Simulation summary

α-germanium, H interstitial defect adjacent to a C substitutional, at the measured lattice, charge 0, spin 1/2, about C3v symmetry, nucleus: Ge with 4 Ge at 2.43 to 2.45 Å, 3.78 Å from the atom with the most spin, mean of 3 alike by PBEsol on HSE06 geometries (remark: the isotropic part lacks core polarization) → a_iso(⁷³Ge) -14.5 MHz, ⁷³Ge axial hyperfine parameter b (defined by A∥ = a + 2b) -1.53 MHz
argutite (germanium(IV) oxide), O-site N adjacent to O-site F, charge +1, spin 1/2, about C2v symmetry, nucleus: Ge with 5 O at 1.86 to 1.88 Å and 1 N at 1.97 Å, 1.97 Å from the atom with the most spin by DD-PBE0 on HSE06 geometries (remark: the isotropic part lacks core polarization) → a_iso(⁷³Ge) 12.4 MHz, ⁷³Ge axial hyperfine parameter b (defined by A∥ = a + 2b) 0.41 MHz
zincblende SiGe (space group F-43m), Si-site Pd, an ordered alloy, charge -1, spin 1/2, about C1 symmetry, nucleus: Ge with 3 Si at 2.38 to 2.41 Å and 1 Pd at 2.42 Å, 2.42 Å from the atom with the most spin by DD-PBE0 on HSE06 geometries (remark: not the lowest state that a search found; the ground state is unsure; sensitive to the k-mesh; rough, as it's sensitive to the k-mesh; the isotropic part lacks core polarization) → a_iso(⁷³Ge) -86.6 MHz, ⁷³Ge axial hyperfine parameter b (defined by A∥ = a + 2b) -8.72 MHz